[GGA-PBEsol] (101) surface of α-cristobalite SiO2 with 4.9 Q³ silanols/nm², band of the O-H stretch of weakly hydrogen-bonded OH bonded to Si (the higher in wavenumber of 2 such; one mode per cell) at the reacting site after the step O-H* + RuCpEt(CO)2 → O-Ru(C5H5)(CO)2* + C2H6, supercell cross-section 1.6 nm² (remark: not checked against measurements; the product may have lower forms): integrated IR absorption intensity per cell, polarised along the surface normal = 77 km/mol